First-principles data

Formula; Symmetry; System; Theory; Remark; Result
HfZrO4 (hafnium zirconium oxide); Pc, monoclinic; nearest-neighbor Al_Hf–Ta_Hf pair, polar orthorhombic phase, Hf and Zr in alternate (001) planes, charge -1, spin 1/2, about C1 symmetry, nucleus: Zr with 7 O at 2.02 to 2.31 Å, 3.43 Å from the atom with the most spin; DD-PBE0 on HSE06 geometries; not checked against measurements; ⁹¹Zr nuclear quadrupole coupling constant (NQCC) -26.3 MHz
monoclinic ZrO2(001) hydroxylated to 7.5 bridged OH groups/nm²; -; "surface O atom (bonded to 2 Zr, and to Al of the adsorbate; 0.2 Å below the adsorbate-free surface's top heavy atom) beside the adsorbed product of the step O-H* + AlMe2Cl → O-AlMeCl* + CH4, coverage = 0.93/nm2"; r²SCAN on r²SCAN+rVV10 geometries; the product may have lower forms; "ground-state q_Bader(O) -1.41 e; Bader atomic charge q(O) in the core-hole final state, hole charge counted -0.85 e"
single copper adatom at the B-type step edge, with its triangular microfacet, on osmium (0001); -; -; transition-state theory on RPBE with r²SCAN+rVV10's prefactor; the same calculation in r2SCAN+rVV10 missed its lab check on barriers; "k_edge per path for hopping along the step foot (T = 25 °C) 68000 s⁻¹; k_edge per path for hopping along the step foot (T = 100 °C) 2.1e+06 s⁻¹; k_edge per path for hopping along the step foot (T = 250 °C) 1.1e+08 s⁻¹; k_edge per path for hopping along the step foot (T = 400 °C) 9.2e+08 s⁻¹"
hydroxylated α-cristobalite SiO2(101) (single silanols, 4.9 OH/nm²); -; "band of the rock of CH3 bonded to Si (mixed with the antisymmetric Si-C stretch of CH3 bonded to Si; motion of the slab's own bonds; the 3rd highest in wavenumber of 3 such; 2 modes per cell) at the reacting site before the step O-SiMe3* + SiH(NMe2)3 → O-SiH(NMe2)2* + SiMe3(NMe2) (earlier: SiMe3(NMe2) binds at O-H and loses NMe2 as HNMe2), simulation cell of 1.6 nm²"; GGA-PBEsol; "not checked against measurements; less sure, as it couples to atoms that were held; rough, from few k-points"; sum of the two in-plane components of the infrared intensity per cell 6.3 km/mol
GaAs (gallium arsenide); -; nearest-neighbor Cu_Ga–Si_As pair, minimum-energy configuration at every charge state; HSE06 hybrid DFT; "the pair may not be bound; one charge would lose its carrier to a band"; E(2−/3−) - E_VBM 1.34 eV
solid Fe(C5H7O3)3 (C5H7O3 has SMILES COC(=O)C=C(C)[O-]); -; molecular crystal, P-1 symmetry, primitive-cell Z = 2, hypothetical structure with the Al analogue as template; rev-vdW-DF2; "this method missed its lab check on differences between like compounds; probably too high, as the crystal has no thermal expansion or disorder"; sublimation entropy ΔS_sub at 298 K and 1 bar 276 J/(mol K)
non-crystalline In-Zn oxide of metal composition In:Zn = 2:1; -; "O atom (bonded to 3 In and 1 Zn; 3.07 Å from the defect) at an O vacancy (charge +2; the missing O was bonded to 3 In; nearest metals In at 2.1 Å, In at 2.5 Å, In at 2.8 Å, Zn at 3.0 Å and Zn at 3.3 Å)"; LAK on r²SCAN geometries; "such values missed their lab check; a learned potential made the glass; includes a lasting rearrangement of the glass"; electric quadrupole coupling constant C_Q of the O-17 nucleus 4.62 MHz
luzonite Ga3AlAs4; P-43m; Mo on Al's site, an ordered alloy, with the pure elements as reservoirs; HSE06 hybrid DFT; "a hybrid suits this metal reservoir poorly; not checked against measurements"; "E_form (E_F at midgap) 3.05 eV; preferred defect charge q with the electron chemical potential at mid-gap 1 e; defect formation energy of the +1 charge state for E_F at the valence band edge 2.21 eV; defect formation energy of the 0 charge state for E_F at the valence band edge 3.10 eV; defect formation energy of the -1 charge state for E_F at the valence band edge 4.45 eV"
zinc-blende GeSi; F-43m, cubic; Cr_Ge defect, ordered cell, defect charge -1, 2S = 3, no phonon scattering by free carriers; r²SCAN + T-matrix and Boltzmann transport; "this method missed its lab check on dopants that give free carriers; leaves out scattering by the defect's spin or reorientation; rough, as its electronic state depends on the k-points; the real, disordered material conducts heat much less well"; "defect concentration giving Δκ_L/κ_L,0 = −10% at 300 K 5.2e+17 cm^-3; defect concentration giving Δκ_L/κ_L,0 = −50% at 300 K 1.3e+19 cm^-3"
Pt at the Σ17 (530)[001] symmetric tilt grain boundary in bcc Mo; -; one solute atom per 0.87 nm²; GGA-PBEsol; the same calculation in r2SCAN missed its lab check; E_seg at the most favorable segregation site, relative to a substitutional site in bulk Mo (negative if bound) -1.28 eV
interstitial O near the interface of SiO2 on 4H-SiC(1-100); -; 0.1 Å into the amorphous SiO2 from interface 2, bonded to 1 C + 2 Si at charge +2, bonded to 2 Si at charge -2; TASK; "one site in one model; one charge is only metastable; the same calculation in HSE06 missed its lab check"; ε(+2/+1) − E_VBM, 4H-SiC -0.03 eV
(Ba, W) co-doped monoclinic HfO2 (P21/c) with 6.25% Ba and 6.25% W on the cation sites; -; relaxed lattice parameters and positions (zero stress), one Hf28Ba2W2O64 SQS, no configurational averaging; GGA-PBEsol; not checked against measurements; relative energy (polar Pca2_1 phase = 0) -32.3 meV per formula unit
amorphous In-Zn oxide (In:Zn = 1:2); -; "Zn atom (bonded to 4 O; 2.41 Å from the defect) at interstitial H (charge +1; as a hydroxyl; nearest metals Zn at 2.3 Å, Zn at 2.4 Å, In at 2.5 Å, Zn at 2.5 Å and Zn at 2.6 Å)"; LAK on r²SCAN geometries; "such values missed their lab check; a learned potential made the glass"; C_Q (e²qQ/h) of ⁶⁷Zn 16.5 MHz
interstitial H in amorphous In2O3 (in cells of 150 atoms); -; -; HISS; "a learned potential made the glass; not checked against measurements"; SD over samples of ε(+1/-1) (most stable site for each charge, hydride only at q = -1) 0.09 eV
amorphous Ga2O3; -; "O atom (bonded to 4 Ga; to 3 Ga without the defect; 2.78 Å from the defect) at an O vacancy (charge +2; the missing O was bonded to 3 Ga; nearest metals Ga at 1.9 Å, Ga at 2.2 Å, Ga at 2.9 Å, Ga at 3.0 Å and Ga at 3.2 Å)"; HSE06 on r²SCAN geometries; "such values missed their lab check; a learned potential made the glass; includes a lasting rearrangement of the glass"; electric quadrupole coupling constant C_Q of the O-17 nucleus 3.81 MHz
substitutional P_Si near the interface of SiO2 with an Si(001) substrate; -; depth in Si = 7.8 Å, relative to interface 1; HSE06 hybrid DFT; "one site in one model; shallow levels aren't counted"; single stable charge state over the full range of E_F in the Si gap 1 e
PH3/α-Al2O3(1-102), hydroxylated (terminal OH: 4.1 nm⁻², bridging OH: 4.1 nm⁻²); -; undissociated, 0.82 molecules/nm²; r²SCAN+rVV10; -; "distortion energy of the surface on adsorption 0.32 eV; adsorbate distortion energy 0.09 eV; interaction energy (E_int) of the distorted fragments, adsorbate and surface -1.36 eV; E_ads,nl (nonlocal dispersion part of the adsorption energy) -0.22 eV; zero-point energy change upon adsorption (ΔZPE) 0.12 eV; maximum harmonic frequency of the adsorbate 2515 cm^-1"
amorphous Ga-Zn oxide (Ga:Zn = 1:1); -; "O atom (bonded to 1 Ga and 3 Zn; 3.61 Å from the defect) at an O vacancy holding one H (charge +1; as H on metal; the missing O was bonded to 1 Ga and 3 Zn; nearest metals Zn at 2.0 Å, Zn at 2.0 Å, Ga at 2.1 Å, Zn at 2.1 Å and Ga at 3.2 Å)"; LAK on r²SCAN geometries; "such values missed their lab check; a learned potential made the glass; the sign means little, as η is near 1"; electric quadrupole coupling constant C_Q of the O-17 nucleus -2.74 MHz
bare TiN(100); -; "C atom (in CO; bonded to O, and to Ti of the surface) of the adsorbed product of the step CoCp(CO)2 → Co(C5H5)(CO)* + CO*, coverage 0.86 per nm²"; r²SCAN+rVV10; the product may have lower forms; "length of the C–O bond 1.14 Å; interatomic distance of the C-Ti bond (adsorbate to substrate) 2.19 Å; vertical offset Δz from the highest non-H atom of the pre-adsorption surface 2.1 Å"
CoSi2 (cobalt silicide); Fm-3m, cubic; one added atom of sulfur, having replaced one Co by kick-out, that Co pushed off its site; r2SCAN meta-GGA; probably only metastable against splitting into two defects; distance from the S defect atom to the nearest Co site of the perfect lattice 0.29 Å
Al3Sc; Pm-3m; randomly placed Ni atoms on Al sites, 12.0 per 100 lattice sites, or 16% of the Al sites; GGA-PBEsol; -; "mass per unit volume 3.62 g/cm^3; ΔV/V_0 vs. the defect-free crystal with equal site count (uncertainty ≥ 0.5 percentage points) -4.5 %"
reaction Ta(Cp)* → Ta(cyclo[CCHCHCHCH])* + H* on Si-terminated TaSi2(10-12) precovered with 11.8 Si per nm²; -; A = 1.53 nm²; harmonic transition-state theory on RPBE//rev-vdW-DF2; -; "log10 of the forward rate constant in s⁻¹ at 200 °C -8.2; log10 of the forward rate constant in s⁻¹ at 300 °C -4.5; log10 of the forward rate constant in s⁻¹ at 400 °C -1.8; common logarithm of the rate constant of the back reaction in s⁻¹ per site, at 300 °C and unit coverages -1.2"
WO3; P21/c; interstitial As, in the growth that favours it most, with chemical potentials relative to the elements of 0 eV for As; r²SCAN with HSE06 band edges; "a lower state may be missing; an unsure finite-size correction; not checked against measurements"; defect formation energy of the +5 charge state for E_F at the valence band edge -10.07 eV
hydroxylated monoclinic HfO2 (-111) facet with 2.3 terminal OH and 2.3 μ-OH groups per nm²; -; "surface Hf atom (bonded to 6 O, and to Se of the adsorbate; 1.8 Å below the adsorbate-free surface's top heavy atom) beside intact adsorbed H2Se, coverage = 0.76/nm2"; r²SCAN ΔSCF on r²SCAN+rVV10 geometries; "its lab check passed, but had no case like this; at best metastable, as a reacted form is lower; less sure for a transition metal in a compound"; "Hf 4f7/2 binding energy shift relative to the substrate peak 0.13 eV; initial-state term of ΔE_B(Hf 4f7/2) relative to the substrate line 0.12 eV; ΔBE_final(Hf 4f7/2) vs. substrate peak 0.01 eV"